r2SCAN+rVV10 predicts that 4H-SiC(0001)–H (one H per topmost Si) after Cl substitution at 9.2 sites per nm² (A = 0.98 nm² per surface cell) (remark: a rebuilt layer, which a real surface needn't reach; from a provisional projection; on the hexagonally stacked one of this polytype's two terraces) has a mean Cl-Si ICOHP for added Cl bonded to 1 Si of -7.78 eV and a mean ICOBI per Cl–Si bond, added Cl with 1 Si neighbors of 0.90.